Computed values

| formula | symmetry | functional | remark | mean electron effective mass [m_e] |
|---|---|---|---|---|
| orthorhombic Rb4HCl3 | No. 65 | TASK | - | 0.95 |
| monoclinic Al4Si4Te3S | No. 6 | rVV10 | - | 0.50 |
| rhombohedral AuRb2Br | No. 166 | DFT-LDA | - | 0.38 |
| monoclinic AlGaInAs3 | No. 8 | AM05 | - | 0.04 |
| BaO4IBr | Aea2 | AM05 | - | 0.77 |
| monoclinic Cs2TeSOF4 | No. 8 | HSE06 hybrid DFT | - | 0.95 |
| tetragonal AlAgSiO4 | No. 82 | r2SCAN meta-GGA | - | 0.46 |
| orthorhombic SnPb4S3Se2 | No. 44 | TASK | doubtful | 0.19 |
| triclinic Se4I4BrCl3 | No. 1 | rVV10 | doubtful | 0.38 |
| monoclinic Ga2CuLiSe2S2 | No. 5 | HSEsol | - | 0.20 |
| tetragonal AlSb2O4Br | No. 123 | GGA-PBEsol | - | 0.24 |
| tetragonal Ba4SbBiO | No. 107 | GGA-PBEsol | - | 0.16 |
| rhombohedral Zn3Cd2SSe4 | No. 160 | HISS | - | 0.15 |
| monoclinic strontium metaniobate | No. 12 | HSE06 hybrid DFT | - | 1.09 |
| rhombohedral CuLi4Br5 | No. 160 | GGA-PBEsol | - | 0.33 |
| Cd3Zn2SeS3Te | Cm | r2SCAN meta-GGA | - | 0.13 |
| rhombohedral Al2GaSc2N5 | No. 160 | HSE06 hybrid DFT | - | 0.46 |
| monoclinic Al4GaP2N3 | No. 5 | r2SCAN meta-GGA | - | 0.34 |
| Li2BaSrP2 | P-3m1 | GGA-PBEsol | - | 0.45 |
| CdIn2Se2Te2 | C2 | HSE06 hybrid DFT | - | 0.15 |
| trigonal Zn5S4Te | No. 156 | TM | - | 0.17 |
| monoclinic Ga2AlNO7 | No. 8 | TASK | doubtful | 8.74 |
| cubic VCsF3 | - | HSE06 hybrid DFT | - | 0.79 |
| Ga2AlSbTe3 | Cm | r2SCAN meta-GGA | - | 0.21 |
| trigonal Al3As2P | No. 156 | r2SCAN meta-GGA | - | 0.32 |
| monoclinic InAlS2Se | No. 9 | DFT-LDA | - | 0.26 |
| Li2SrPbSb2 | P-3m1 | TASK | doubtful | 0.22 |
| orthorhombic Li2CsSb | No. 38 | WC | - | 0.23 |
| cubic VLi3Te4 | No. 215 | DFT-LDA | - | 1.48 |
| cubic PtHfSi | No. 216 | DFT-LDA | - | 1.10 |
| BaLa2ZnSe5 | I4/mcm | r2SCAN meta-GGA | - | 0.49 |
| tetragonal Ca4GeS5 | No. 79 | vdW-DF-cx | doubtful | 0.43 |